Calculated properties

[optPBE-vdW] Ag4 Cu1, (001) slab, approximately 9 Å thick, {111} in cubic notation: density of states within about 0.2 eV of the Fermi level = 0.315 states/eV per atom
[HSE] Ir1 O6 Sc2 [P4₂/mnm], (001) slab, film 14.0 angstroms in thickness: density of states within about 0.2 eV of the Fermi level = 0.284 states/eV per atom
[HISS] Pt3 Sn2 [Pnma], (110) slab, film 8.9 angstroms in thickness: density of states within about 0.2 eV of the Fermi level = 0.348 states/eV per atom
[GGA-PBEsol] N4 Sc1 Zr4 [I4/m], (001) slab, film 9.1 angstroms in thickness: density of states within about 0.2 eV of the Fermi level = 0.478 states/eV per atom
[r²SCAN] TcCl₃ (technetium trichloride) [C2/m], freestanding sheet, 3L: density of states within about 0.2 eV of the Fermi level = 0.790 states/eV per atom
[LDA] Br6 Mg1 Sc2 [C2/m]: density of states within about 0.2 eV of the Fermi level = 0.638 states/eV per atom
[PBEsol+SOC] Mn5Al [Cmmm]: density of states within about 0.2 eV of the Fermi level = 1.100 states/eV per atom, largest spin moment on one atom = 2.508 μB, largest orbital moment on one atom, in size = 0.008 μB
[vdW-DF3-opt2] LaAgCuGe2 [I-4m2]: density of states within about 0.2 eV of the Fermi level = 0.273 states/eV per atom
[r²SCAN] Au1 Co1 In1 [P3m1], (112̄0) slab, film 4.4 angstroms in thickness: density of states within about 0.2 eV of the Fermi level = 0.510 states/eV per atom, spin polarisation near the Fermi level = -10.03 %, largest spin moment on one atom = 1.985 μB
[GGA-PBEsol] S6 Y5 [C2/m], (010) slab, film 11.5 angstroms in thickness (remark: doubtful: the average over energy may be far from the value at the Fermi level itself, and can even change the other way): density of states within about 0.2 eV of the Fermi level = 0.475 states/eV per atom
[r2SCAN+SOC] RuH [Fm-3m]: density of states within about 0.2 eV of the Fermi level = 0.558 states/eV per atom, mean Fermi velocity = 6.117 10⁵ m/s
[GGA-PBEsol] Heusler Rh₂CuSn: density of states within about 0.2 eV of the Fermi level = 0.393 states/eV per atom, mean Fermi velocity = 5.143 10⁵ m/s
[HSE12s] Hf3 Pd1 Ru2, (101) slab, approximately 12 Å thick, {310} in cubic notation: density of states within about 0.2 eV of the Fermi level = 0.499 states/eV per atom
[GGA-PBEsol] Y6Al2O [Fm-3m], (111) surface, 16.4 Å film: density of states within about 0.2 eV of the Fermi level = 1.020 states/eV per atom
[GGA-PBEsol] BaPtGe [P213], (001) surface, 13.5 Å film: density of states within about 0.2 eV of the Fermi level = 0.436 states/eV per atom
[HSE] ZrIrCuAl [F-43m], (110) surface, 6.6 Å film: density of states within about 0.2 eV of the Fermi level = 0.408 states/eV per atom
[r2SCAN+SOC] Mg2Pd [I4/mcm], (100) surface, 9.5 Å film: density of states within about 0.2 eV of the Fermi level = 0.395 states/eV per atom
[GGA-PBEsol] Cr2 Rh3 Zn1 [P4/mmm], (110) slab, film 4.2 angstroms in thickness: density of states within about 0.2 eV of the Fermi level = 1.288 states/eV per atom, spin polarisation near the Fermi level = 47.08 %, largest spin moment on one atom = 2.209 μB
[GGA-PBEsol] ZrPd4Zn5 [P4/mmm], (110) surface, 4.3 Å film (remark: doubtful): density of states within about 0.2 eV of the Fermi level = 0.628 states/eV per atom
[LDA] Cl2 I4 Rb2 Tc1 [C2/m], (110) slab, film 12.2 angstroms in thickness: density of states within about 0.2 eV of the Fermi level = 1.427 states/eV per atom
[r²SCAN] Co5 Ga4 Mg1 [P4/mmm], (110) slab, film 4.1 angstroms in thickness: density of states within about 0.2 eV of the Fermi level = 0.431 states/eV per atom, spin polarisation near the Fermi level = -7.60 %, largest spin moment on one atom = 1.727 μB
[r2SCAN+rVV10] C1 N1 Nb2 Ta2 [P3m1], (112̄0) slab, film 7.8 angstroms in thickness: density of states within about 0.2 eV of the Fermi level = 0.676 states/eV per atom
[vdW-DF-cx] Ru1 Sn1 Ti1 V1 [F4̄3m], (110) slab, film 6.7 angstroms in thickness: density of states within about 0.2 eV of the Fermi level = 0.914 states/eV per atom, spin polarisation near the Fermi level = 31.50 %, largest spin moment on one atom = 2.396 μB
[r²SCAN] LaZn2GaGe [Imm2], (010) surface, 4.3 Å film: density of states within about 0.2 eV of the Fermi level = 0.926 states/eV per atom
[GGA-PBEsol] Au1 Pt2 Ru1 [R3̄m], (112̄0) slab, film 8.3 angstroms in thickness: density of states within about 0.2 eV of the Fermi level = 1.446 states/eV per atom
[r2SCAN+rVV10] Ag1 Ir2 Mg6 [P3̄m1]: density of states within about 0.2 eV of the Fermi level = 0.406 states/eV per atom
[optPBE-vdW] Ag4 Au4 Pd1 [I4/mmm]: density of states within about 0.2 eV of the Fermi level = 0.252 states/eV per atom
[r2SCAN+rVV10] Zr2Fe3Si [P63/mmc], (10-10) surface, 4.3 Å film: density of states within about 0.2 eV of the Fermi level = 0.983 states/eV per atom, spin polarisation near the Fermi level = -22.81 %, largest spin moment on one atom = 2.757 μB
[GGA-PBEsol] URh2Ge2 [P4/nmm], (100) surface, 6.2 Å film (remark: not the ground state): density of states within about 0.2 eV of the Fermi level = 1.786 states/eV per atom, spin polarisation near the Fermi level = 61.59 %, largest spin moment on one atom = 2.180 μB
[MGGAC] Cu4 Pt3 [C2/m], (100) slab, film 10.4 angstroms in thickness: density of states within about 0.2 eV of the Fermi level = 0.481 states/eV per atom
[vdW-DF2] Ge2 La3 Pt4 [C2/m]: density of states within about 0.2 eV of the Fermi level = 0.684 states/eV per atom
[r²SCAN] Al1 Co1 Ge1 [P4/nmm], (100) slab, film 7.8 angstroms in thickness: density of states within about 0.2 eV of the Fermi level = 0.559 states/eV per atom, spin polarisation near the Fermi level = -10.46 %, largest spin moment on one atom = 0.279 μB